DFT results

tetragonal nickel zinc silicide Ni2ZnSi (P4/mmm, no. 123) by derived from r2SCAN, and from the RPA on the lowest face (on RPBE's orbitals, with r2SCAN's relaxation) → ratio of shear modulus times atomic spacing to surface energy by the RPA 10.1